DFT results

compound  space group  system  method  remark  result
the reaction Ru(tmm)(CO)3* → Ru(tmm)(CO)2* + CO* on Ru(0001) precovered with 7.5 CO per nm²  -  1.59 nm² cell, tmm: trimethylenemethane  harmonic transition-state theory on RPBE//rev-vdW-DF2  an earlier saddle may be higher; may be too fast, as any rise to the separated fragments isn't counted  log10 of the reaction probability per collision from the gas (300 °C, if the layer doesn't block it) -19.4
intergranular diffusion of H along the Σ5 (310)[001] symmetrical tilt boundary in fcc Cu  -  -  RPBE  the same calculation in r2SCAN missed its lab check  activation energy including any defect formation (along [001]) 0.18 eV; activation energy including any defect formation (along [1-30]) 0.21 eV; activation energy in the easiest direction minus the bulk's -0.14 eV; activation energy in the easiest direction minus the bulk's, plus the segregation energy -0.32 eV
H–Si(110) (one H on each surface Si)  -  ordered monolayer of the alkyne C12H5F17 (Si-H* + R-C≡CH → Si-CH=CHR*, R = 1H,1H,2H,2H-perfluorodecyl), molecular coverage 2.39 nm⁻², 1 per periodic cell  rev-vdW-DF2  this kind of calculation missed its lab check  monolayer thickness (from the uncoated surface's top atom to the molecules', not counting H) 11.5 Å
a P vacancy near the interface of Al2O3 on In-terminated InP(001)  -  8.0 Å into the InP from interface 1, the upper cation-terminated (001) face of InP against Al2O3, at a site bonded to 4 In  TASK  one site in one model; the same calculation in HSE06 missed its lab check  transition level above valence band of InP (+1/-1) 0.76 eV
o-HfO2  #29  In_Hf, total spin moment of 0 μB in the -1 charge state and 1 μB in the -2 charge state  DFT (r2SCAN)  one charge is never the lowest (negative U); one charge would lose its carrier to a band; from an extrapolated curve; such barriers missed their lab check, and real ones can be far lower  classical capture barrier from the configuration-coordinate curves (electron capture at charge -1) 0.29 eV; Marcus capture barrier (electron capture at charge -1) 0.31 eV
Be  #194  under [0001] uniaxial tensile stress  DFT (r2SCAN)  -  transverse strain (perpendicular to the load and to [2-1-10], at 15% tensile strain) -1.2 %; transverse strain (perpendicular to the load and to [2-1-10], at 17.5% tensile strain) -1.6 %; transverse strain (perpendicular to the load and to [2-1-10], at 20% tensile strain) -1.9 %; transverse strain (perpendicular to the load and to [2-1-10], at 22.5% tensile strain) -2.1 %; transverse strain (perpendicular to the load and to [2-1-10], at 25% tensile strain) -2.3 %
the gas-phase silylation SiF4 + SiH2Cl2 → SiHCl2SiF3 + HF  -  -  ωB97M-V//ωB97X-D3(BJ)  not checked against measurements  reaction enthalpy at 298 K 169.6 kJ/mol; Gibbs energy of reaction at 100 °C and 1 bar 168.3 kJ/mol; Gibbs energy of reaction at 200 °C and 1 bar 168.6 kJ/mol; Gibbs energy of reaction at 300 °C and 1 bar 168.8 kJ/mol; Gibbs energy of reaction at 400 °C and 1 bar 168.9 kJ/mol
oxygen adatom on the Mo(321) surface precovered with 1.2 ethylbenzene per nm²  -  1.67 nm² cell, PhEt: ethylbenzene  RPBE//rev-vdW-DF2  the same calculation in rev-vdW-DF2 missed its lab check on clean surfaces; the clean surface's cell may differ in width  change in adsorption energy from the clean surface (positive if weaker) -0.21 eV
amorphous InGaZnO_x (In/Ga/Zn molar ratio 1/1/4)  -  O atom (bonded to 1 In, 1 Ga and 2 Zn; 3.65 Å from the defect) at an O vacancy holding two H (charge +2; as one H on metal and a hydroxyl; the missing O was bonded to 2 In and 2 Zn; nearest metals In at 1.9 Å, Zn at 2.1 Å, Zn at 2.2 Å, Ga at 3.1 Å and In at 3.2 Å)  LAK on r2SCAN geometries  such values missed their lab check; a learned potential made the glass  quadrupole coupling C_Q of ¹⁷O 1.97 MHz
diamond-cubic Ge  -  cerium on a lattice site, using elemental reference phases for the atomic chemical potentials  rev-vdW-DF2 with HSE06 band edges  an unsure finite-size correction; not converged with the cell's size; not checked against measurements  formation energy with Fermi level in mid gap 1.35 eV; most stable charge with Fermi level in mid gap -1 e
Ir(111) with one fcc-bound O atom per four top-layer Ir atoms (2×2 periodicity)  -  F atom (bonded to S; F-S 1.65 Å; one of 2 alike) of intact adsorbed SF4, 0.98 nm⁻² coverage  RPBE ΔSCF on r2SCAN+rVV10 geometries  not checked against measurements; at best metastable, as a reacted form is lower  core-level F 1s binding-energy shift (relative to F bonded to S in gaseous SF4, F-S 1.66 Å, after adding the adsorbate-free surface's work function) -2.43 eV
monoclinic ZrO2  -  Nb_Zr-H_i complex, charge +1, C1 symmetry, local vibrational mode: the highest of 2, mainly a stretch of O-H  DFT (r2SCAN)  the neighbours' giving way would lower it by roughly 1%  anharmonic fundamental wavenumber (along this mode alone) 3270 cm-1; anharmonic first-overtone wavenumber 6315 cm-1; anharmonic fundamental wavenumber (with D in place of H) 2422 cm-1; anharmonic H/D wavenumber ratio 1.351; anharmonic change of the wavenumber (from the harmonic one) -6.0 %
the aqueous equilibrium [Ru(C5H7O2)(H2O)4]⁺ ⇌ [Ru(C5H7O2)(OH)(H2O)3] + H⁺  -  ligand, in any protonation state: acetylacetonate  ωB97M-V/SMD//B3LYP-D4 with 12 explicit outer waters  this method missed its lab check; the method's mean absolute error on like measurements is 1.6 log units  pKa at 25 °C 10.0; standard Gibbs energy of reaction at 25 °C 57.3 kJ/mol
amorphous In-Zn oxide (In:Zn = 1:2)  -  O atom (bonded to 3 In and 1 Zn; 3.62 Å from the defect) at an O vacancy (charge +2; the missing O was bonded to 2 In and 2 Zn; nearest metals Zn at 1.9 Å, In at 1.9 Å, Zn at 2.0 Å, In at 2.5 Å and Zn at 3.0 Å)  HSE06 on r2SCAN geometries  such values missed their lab check; a learned potential made the glass  quadrupole coupling C_Q of ¹⁷O 2.89 MHz
alpha-As2Te3  C2/m  Mn on As's site, on the 4i site with 6 Te neighbours at a mean 2.88 Å, with the pure elements as reservoirs  rev-vdW-DF2 with HSE06 band edges  not checked against measurements  formation energy with Fermi level in mid gap -0.47 eV; most stable charge with Fermi level in mid gap 1 e
wurtzite ZnO  P63mc  Mg on Zn's site next to Si on Zn's site, charge +2, Cs symmetry, local vibrational mode: the 3rd highest of 9 found about its light atoms  PBEsol at r2SCAN's lattice  its lab check passed, but had no case like this; further local modes may be missing  harmonic wavenumber 800 cm-1
amorphous In-Zn oxide (In:Zn = 1:1)  -  Zn atom (bonded to 3 O; to 4 O without the defect; 2.39 Å from the defect) at an O vacancy (charge +2; the missing O was bonded to 1 In and 2 Zn; nearest metals Zn at 2.0 Å, In at 2.1 Å, Zn at 2.4 Å, Zn at 3.4 Å and Zn at 3.4 Å)  HSE06 on r2SCAN geometries  such values missed their lab check; a learned potential made the glass; includes a lasting rearrangement of the glass  quadrupole coupling C_Q of ⁶⁷Zn 57.7 MHz
amorphous InGaZnO_x (In/Ga/Zn molar ratio 1/3/6)  -  O atom (of a hydroxyl; neighbours Ga at 1.96 Å (which has 5 O), Zn at 2.00 Å (4 O); H at 0.976 Å; 0.98 Å from the defect) at interstitial H (charge +1; as a hydroxyl; nearest metals Ga at 2.4 Å, Zn at 2.6 Å, Zn at 2.6 Å, Ga at 2.8 Å and Zn at 3.1 Å)  r2SCAN with half a core hole  such values missed their lab check; a learned potential made the glass  shift of the onset of the O K-edge absorption (relative to the same atom without the defect) 2.22 eV; shift of the centroid of the O K-edge absorption (relative to the same atom without the defect) 1.60 eV
OH adsorbed on Si-terminated Mo3Si(110) precovered with 17.7 O per nm²  -  1.35 nm² cell  rev-vdW-DF2  the surface itself rearranges; the layer rearranges into a lower form than its reference; the layer has a lower arrangement that the search missed; may include a further rebuilding of the surface  shortest bond from adsorbate O to surface Si 1.61 Å; O-H bond length within the adsorbate 0.97 Å
H3PO4-mediated Si–O bond scission in the SiO2 model cluster Si(OSiH3)(OH)F-OSiH3 in water  -  microsolvated by 3 extra waters, 1 mol/L etchant, associative route  ωB97M-V/SMD//B3LYP-D4  this method missed its lab check; a structure keeps a stray imaginary mode  electronic energy of the first intermediate relative to the separated reactants (adduct) -41.1 kJ/mol
TiO2-terminated tetragonal SrTiO3(001), initially clean, with 0.8 HBr nm⁻² adsorbed  -  surface unit cell of 1.21 nm²  r2SCAN+rVV10  -  number of broken back bonds in the cell 0
Hf in place of one Si atom in the top plane of the Ni/Si-terminated NiSi(010) surface  -  axes b < a < c  RPBE on rescaled rev-vdW-DF2 geometries  the same calculation in rev-vdW-DF2 missed its lab check on pure metals  substitution energy (Hf taken from solid Hf, Si returned to solid Si) -0.12 eV; segregation energy (from the like site 5.0 Å deep, negative if this site is favored) -0.92 eV
alpha-Al2O3  #167  C_O, total spin moment of 1 μB in the +5 charge state and 0 μB in the +4 charge state, with a metastable structure in the +4 charge state  DD-r2SCAN  it has rearranged away from the named sites; one charge is never the lowest (negative U); the same atoms are lower as another defect; an unsure charge correction; such values missed their lab check  relaxation energy (charge +5, from the geometry of charge +4) 2.26 eV; Huang Rhys factor (charge +5, from the geometry of charge +4) 42; effective phonon energy (charge +5, along the +5/+4 configuration coordinate) 49 meV; relaxation energy (charge +4, from the geometry of charge +5) 2.58 eV; Huang Rhys factor (charge +4, from the geometry of charge +5) 39; effective phonon energy (charge +4, along the +5/+4 configuration coordinate) 62 meV
Al2SiO5 (amorphous)  -  reaction Si-O + HCl → Si-Cl + H-O of one molecule with one Si-O bond, single typical site: bond length 1.61 Å, Si under attack with 4 O neighbors, departing O with 2 Si neighbors and a bond angle of 144°  PBE0-D3(BJ) on r2SCAN+rVV10 geometries  the same calculation in r2SCAN+rVV10 missed its lab check on reaction energies; a learned potential made the glass; other bonds change too; the search is unsure in glasses with a metal; includes a lasting rearrangement of the glass  reaction energy (from the free gas and the empty glass, negative if favourable) 1.99 eV
reaction Hf(CH3O)(MeCp)2(CH3)(g) + 2 SiH2I2(g) → HfSi(s) + 2 cyclo[C(CH2)CHCHCHCH](g) + SiI4(g) + HCHO(g) + 3 H2(g) + CH4(g)  -  -  optB88-vdW//rev-vdW-DF2  this method missed its lab check, putting depositions too far uphill  electronic reaction energy 5.13 eV; reaction free energy with each gas at 1 bar (200 °C) 1.59 eV; reaction free energy with each gas at 1 bar (300 °C) 0.97 eV; reaction free energy with each gas at 1 bar (400 °C) 0.34 eV
hydroxylated rutile SnO2(110), with 4.7 terminal OH and 4.7 bridging OH per nm², after replacing 7.0 OH per nm² by Br  -  removal of one surface atom as SnBr4(g), 1.29 nm² cell  rev-vdW-DF2//r2SCAN+rVV10  not checked against measurements; an upper bound; sensitive to the slab's thickness  removal energy (at the easiest site found, with any ligands taken from the surface) 4.05 eV
wurtzite GaN  -  As_N-Be_Ga complex, charge -1, atom: Ga with 3 N at 1.94 to 1.95 Å and 1 As at 2.26 Å, 2.3 Å from the defect  r2SCAN ΔSCF  such values missed their lab check, which had only other elements  core-level Ga 2p binding-energy shift (relative to the perfect crystal) -0.63 eV; initial-state part of the Ga 2p shift (relative to the perfect crystal) -0.38 eV; final-state (screening) part of the Ga 2p shift (relative to the perfect crystal) -0.25 eV
O vacancy in the near-interface region of SiO2 on polar-face GaN  -  6.1 Å into the amorphous SiO2 from interface 1, the Ga face, (0001), of GaN against SiO2, total charge +1, reaction: Si-H-Si → Si-Si + H on a nearby anion  DFT (r2SCAN)  one path at one site in one model; more than one step, with one saddle converged; the products have a lower arrangement; not checked against measurements  reverse barrier 0.63 eV
bare Pd(111) substrate  -  ordered monolayer of the carboxylic acid C7H6O2 (R-COOH → RCOO* + ½ H2, R = phenyl), molecular coverage 5.09 nm⁻², 2 per periodic cell  optB88-vdW on rev-vdW-DF2 geometries  not checked against measurements; r2SCAN+rVV10's magnetism here may be an artefact; noisy by about 0.05 eV  work function of the uncoated surface 5.59 eV
B1-phase AlN with B occupying 8.33% and Gd occupying 8.33% of cation sites  -  cell and ions relaxed to zero stress, single Al40B4Gd4N48 SQS cell  r2SCAN+rVV10  -  volume per cation site 18.13 Å³
amorphous InGaZnO_x (In/Ga/Zn molar ratio 1/4/1)  -  O atom (neighbours Ga at 1.80 Å (which has 4 O), Ga at 1.81 Å (4 O), Ga at 2.00 Å (4 O); 2.34 Å from the defect) at interstitial H (charge -1; as H on metal; nearest metals Ga at 1.6 Å, Zn at 1.8 Å, Ga at 2.8 Å, Ga at 2.9 Å and Ga at 3.0 Å)  r2SCAN ΔSCF  not checked against measurements; a learned potential made the glass; usually not the lowest form at this charge; without the cell's charged background, about 0.2 eV higher per unit of positive charge  core-level O 1s binding-energy shift (relative to its element's mean in the defect-free film) -0.14 eV
hexagonal La2O3  -  N_O-N_O complex, charge +2, spin 1, on the O site with 6 La at a mean 2.73 Å and the O site with 4 La at a mean 2.39 Å, about Cs symmetry, nucleus: N with 1 N at 1.26 Å and 3 La at 2.46 to 2.61 Å, part of the defect, 1.26 Å from the atom with the most spin  hybrid DFT (HSE06)  the sign means little, as η is near 1  quadrupole coupling eQVzz/h of ¹⁴N -0.50 MHz; field-gradient asymmetry η 0.91